Relaxed structures from a DFT study of the step O-SiMe3* + ZnEt2 → O-ZnEt* + SiMe3Et (earlier: SiMe3(NMe2) binds at O-H and loses NMe2 as HNMe2) on α-cristobalite SiO2(101) with 4.9 single silanols per nm²

They can include metastable forms, forms that only their symmetry keeps from distorting, and reference structures, such as a clean host or a free molecule. Many lattices were held, and may come from another functional. Learned potentials proposed many of the starting structures, and made any amorphous part.

A slab (2 C, 20 H, 64 O, 32 Si and 1 Zn atoms), relaxed in r2SCAN+rVV10 with the first 40 atoms held:
119
Lattice="12.8567 0 0 -2.0524 12.6918 0 0 0 21" pbc="T T F"
H 7.08 2.814 4.75
H 3.353 5.987 4.75
H -0.375 9.16 4.75
H 8.755 12.333 4.75
H 1.73 0.184 5.224
H 10.859 3.357 5.224
H 7.132 6.53 5.224
H 3.405 9.703 5.224
O 5.86 1.102 6.082
Si 6.589 2.542 6.105
O 2.133 4.275 6.082
Si 2.862 5.715 6.105
O 11.262 7.448 6.082
Si -0.866 8.888 6.105
O 7.535 10.621 6.082
Si 8.264 12.061 6.105
O 9.266 0.518 6.524
O 5.539 3.691 6.524
O 1.812 6.864 6.524
O 10.942 10.037 6.524
Si 2.254 0.294 6.593
O 0 2.816 6.648
Si 11.383 3.467 6.593
O 9.129 5.989 6.648
Si 7.656 6.64 6.593
O 5.402 9.162 6.648
Si 3.929 9.813 6.593
O 1.675 12.335 6.648
O 2.383 1.84 7.04
O 11.512 5.013 7.04
O 7.785 8.186 7.04
O 4.058 11.358 7.04
Si 5.232 0.017 7.095
Si 1.505 3.19 7.095
Si 10.634 6.363 7.095
Si 6.907 9.536 7.095
O 7.806 2.577 7.164
O 4.078 5.75 7.164
O 0.351 8.923 7.164
O 9.48 12.096 7.164
Si 9.107 1.719 7.603
O 10.408 2.675 7.618
Si 5.38 4.896 7.602
O 6.682 5.85 7.616
Si 1.65 8.064 7.605
O 2.954 9.019 7.616
Si 10.779 11.237 7.606
O -0.775 12.194 7.616
O 5.232 0.641 8.591
O 1.522 3.828 8.575
O 10.651 7.005 8.574
O 6.95 10.19 8.565
O 8.909 1.144 9.101
O 5.204 4.337 9.11
O 1.455 7.466 9.092
O 10.566 10.66 9.099
O 5.452 8.533 9.942
Si 4.556 0.414 10.041
O 0.057 2.161 9.991
Si 0.838 3.581 10.01
O 9.204 5.343 10.001
Si 9.983 6.765 10.017
Si 6.254 9.938 9.988
O 1.697 11.711 10.044
O -0.18 4.791 10.34
O 8.957 7.968 10.35
O 5.232 11.152 10.297
O 3.593 1.663 10.402
Si 9.389 1.352 10.635
Si 5.679 4.58 10.64
Si 1.925 7.705 10.627
Si 11.064 10.852 10.632
O -0.336 10.211 10.845
O 10.856 0.735 10.881
O 7.135 3.949 10.921
O 3.403 7.092 10.872
O 9.5 2.915 11.018
O 5.803 6.148 11.009
O 2.045 9.267 10.974
O -1.672 12.422 11.007
Si 12.406 1.106 11.123
O 1.993 3.605 11.143
Si 8.691 4.307 11.145
O 11.144 6.791 11.144
Si 4.938 7.51 11.098
O 7.395 9.954 11.134
O 5.73 0.413 11.178
Si 1.197 10.639 11.185
Si 3.35 2.815 11.519
Si -0.393 5.918 11.489
Si 8.722 9.096 11.493
Si 5.024 12.245 11.467
O 8.331 0.562 11.579
O 4.609 3.826 11.594
O 0.885 6.902 11.58
O 9.992 10.09 11.585
O 5.157 8.247 12.543
O -0.234 1.789 12.59
O 8.937 4.98 12.609
O 1.401 11.222 12.641
H 9.853 4.956 12.924
O -0.75 5.192 12.906
H 6.061 8.205 12.89
O 8.353 8.381 12.911
H 4.85 10.51 12.884
O 4.738 11.473 12.884
H 0.642 1.674 12.981
O 3.04 2.176 12.982
H -0.355 4.328 13.07
H 8.748 7.52 13.092
H 6.001 2.4 13.509
H 3.76 2.031 13.607
Zn 2.5 12.281 13.594
H 7.216 1.232 13.999
C 6.342 1.785 14.35
C 5.261 0.836 14.882
H 6.688 2.473 15.128
H 4.45 1.398 15.366
H 5.68 0.219 15.686

A slab (2 C, 20 H, 64 O, 32 Si and 1 Zn atoms), relaxed in rev-vdW-DF2 with the first 40 atoms held:
119
Lattice="12.8567 0 0 -2.0524 12.6918 0 0 0 21" pbc="T T F"
H 7.08 2.814 4.75
H 3.353 5.987 4.75
H -0.375 9.16 4.75
H 8.755 12.333 4.75
H 1.73 0.184 5.224
H 10.859 3.357 5.224
H 7.132 6.53 5.224
H 3.405 9.703 5.224
O 5.86 1.102 6.082
Si 6.589 2.542 6.105
O 2.133 4.275 6.082
Si 2.862 5.715 6.105
O 11.262 7.448 6.082
Si -0.866 8.888 6.105
O 7.535 10.621 6.082
Si 8.264 12.061 6.105
O 9.266 0.518 6.524
O 5.539 3.691 6.524
O 1.812 6.864 6.524
O 10.942 10.037 6.524
Si 2.254 0.294 6.593
O 0 2.816 6.648
Si 11.383 3.467 6.593
O 9.129 5.989 6.648
Si 7.656 6.64 6.593
O 5.402 9.162 6.648
Si 3.929 9.813 6.593
O 1.675 12.335 6.648
O 2.383 1.84 7.04
O 11.512 5.013 7.04
O 7.785 8.186 7.04
O 4.058 11.358 7.04
Si 5.232 0.017 7.095
Si 1.505 3.19 7.095
Si 10.634 6.363 7.095
Si 6.907 9.536 7.095
O 7.806 2.577 7.164
O 4.078 5.75 7.164
O 0.351 8.923 7.164
O 9.48 12.096 7.164
Si 9.108 1.715 7.625
O 10.418 2.676 7.649
Si 5.381 4.891 7.625
O 6.692 5.85 7.648
Si 1.65 8.059 7.627
O 2.963 9.02 7.646
Si 10.779 11.232 7.628
O -0.766 12.194 7.647
O 5.227 0.646 8.607
O 1.527 3.843 8.583
O 10.66 7.018 8.583
O 6.956 10.199 8.576
O 8.898 1.134 9.134
O 5.19 4.322 9.142
O 1.443 7.453 9.125
O 10.547 10.646 9.129
O 0.081 2.134 10.004
Si 0.835 3.582 10.024
O 9.215 5.32 10.008
Si 9.979 6.765 10.031
O 5.458 8.514 9.961
Si 6.251 9.94 10.007
Si 4.556 0.412 10.072
O 1.71 11.688 10.088
O -0.22 4.779 10.349
O 5.207 11.152 10.31
O 3.564 1.656 10.436
O 8.924 7.961 10.356
Si 9.406 1.33 10.676
Si 5.693 4.555 10.679
Si 1.936 7.674 10.669
Si 11.073 10.819 10.669
O 10.878 0.685 10.904
O 7.154 3.894 10.942
O 3.419 7.033 10.898
O -0.325 10.144 10.853
O 2.088 9.241 11.043
O 9.552 2.9 11.077
O 5.851 6.13 11.062
Si 4.955 7.489 11.138
O -1.626 12.395 11.064
O 5.734 0.438 11.221
Si 12.432 1.083 11.16
O 1.991 3.646 11.171
Si 8.712 4.29 11.179
O 11.137 6.814 11.179
O 7.391 9.978 11.172
Si 1.202 10.608 11.236
Si -0.413 5.901 11.525
Si 8.706 9.079 11.531
Si 5.019 12.234 11.513
O 8.346 0.546 11.64
Si 3.335 2.818 11.563
O 0.892 6.868 11.637
O 10 10.061 11.645
O 4.625 3.806 11.66
O -0.22 1.794 12.632
O 8.942 4.997 12.647
O 5.161 8.243 12.593
O 1.348 11.192 12.713
O -0.802 5.152 12.939
H 6.079 8.203 12.94
O 8.309 8.333 12.943
H 4.843 10.466 12.914
O 4.733 11.441 12.931
H 0.671 1.697 13.022
O 2.974 2.186 13.035
H 9.87 4.974 12.966
H -0.429 4.262 13.081
H 8.674 7.44 13.088
H 6.014 2.323 13.64
H 3.688 2.016 13.675
Zn 2.422 12.229 13.728
H 7.195 1.12 14.18
C 6.319 1.703 14.501
C 5.197 0.787 15.017
H 6.659 2.394 15.291
H 4.377 1.378 15.467
H 5.575 0.163 15.845

A slab (2 C, 20 H, 64 O, 32 Si and 1 Zn atoms), relaxed in PBEsol with the first 40 atoms held:
119
Lattice="12.8567 0 0 -2.0524 12.6918 0 0 0 21" pbc="T T F"
H 7.08 2.814 4.75
H 3.353 5.987 4.75
H -0.375 9.16 4.75
H 8.755 12.333 4.75
H 1.73 0.184 5.224
H 10.859 3.357 5.224
H 7.132 6.53 5.224
H 3.405 9.703 5.224
O 5.86 1.102 6.082
Si 6.589 2.542 6.105
O 2.133 4.275 6.082
Si 2.862 5.715 6.105
O 11.262 7.448 6.082
Si -0.866 8.888 6.105
O 7.535 10.621 6.082
Si 8.264 12.061 6.105
O 9.266 0.518 6.524
O 5.539 3.691 6.524
O 1.812 6.864 6.524
O 10.942 10.037 6.524
Si 2.254 0.294 6.593
O 0 2.816 6.648
Si 11.383 3.467 6.593
O 9.129 5.989 6.648
Si 7.656 6.64 6.593
O 5.402 9.162 6.648
Si 3.929 9.813 6.593
O 1.675 12.335 6.648
O 2.383 1.84 7.04
O 11.512 5.013 7.04
O 7.785 8.186 7.04
O 4.058 11.358 7.04
Si 5.232 0.017 7.095
Si 1.505 3.19 7.095
Si 10.634 6.363 7.095
Si 6.907 9.536 7.095
O 7.806 2.577 7.164
O 4.078 5.75 7.164
O 0.351 8.923 7.164
O 9.48 12.096 7.164
Si 9.11 1.718 7.62
O 10.417 2.677 7.637
Si 5.383 4.894 7.62
O 6.69 5.851 7.636
Si 1.652 8.061 7.622
O 2.959 9.021 7.635
Si 10.78 11.234 7.624
O -0.767 12.193 7.636
O 5.22 0.628 8.61
O 1.526 3.829 8.584
O 10.661 7.013 8.579
O 6.946 10.188 8.577
O 8.917 1.161 9.138
O 5.207 4.349 9.145
O 1.459 7.46 9.12
O 10.558 10.675 9.133
O 0.076 2.134 10.007
Si 0.836 3.574 10.023
O 9.197 5.33 9.991
Si 9.974 6.762 10.02
O 5.418 8.532 9.958
Si 6.239 9.937 10.005
Si 4.549 0.411 10.075
O 1.677 11.707 10.102
O -0.214 4.773 10.339
O 8.931 7.964 10.337
O 5.218 11.164 10.31
O 3.585 1.671 10.436
Si 9.384 1.369 10.688
Si 5.67 4.595 10.69
Si 1.907 7.692 10.674
Si 11.04 10.847 10.686
O -0.358 10.195 10.909
O 10.855 0.756 10.965
O 7.132 3.968 10.996
O 3.39 7.087 10.958
O 2.028 9.258 11.035
O 9.496 2.934 11.098
O 5.801 6.166 11.076
O -1.687 12.414 11.101
O 5.723 0.425 11.221
Si 12.416 1.124 11.188
O 1.988 3.64 11.167
Si 8.694 4.34 11.192
O 11.13 6.803 11.163
Si 4.929 7.534 11.158
O 7.377 9.957 11.164
Si 1.177 10.634 11.252
Si -0.424 5.89 11.508
Si 8.694 9.065 11.515
Si 5.015 12.239 11.509
O 8.325 0.565 11.633
Si 3.334 2.822 11.562
O 0.866 6.869 11.624
O 9.967 10.065 11.637
O 4.605 3.829 11.652
O -0.191 1.858 12.637
O 8.981 5.075 12.632
O 5.188 8.304 12.592
O 1.38 11.198 12.727
O -0.83 5.136 12.911
H 9.929 5.058 12.904
H 6.126 8.265 12.891
O 8.293 8.299 12.911
H 4.843 10.474 12.905
O 4.721 11.45 12.925
H 0.729 1.806 12.971
O 2.955 2.204 13.028
H -0.498 4.222 13.019
H 8.617 7.38 13.008
H 3.657 1.853 13.616
H 6.017 2.412 13.668
Zn 2.481 12.256 13.664
H 7.181 1.176 14.174
C 6.303 1.754 14.507
C 5.166 0.837 14.956
H 6.64 2.41 15.33
H 4.326 1.422 15.382
H 5.5 0.203 15.801
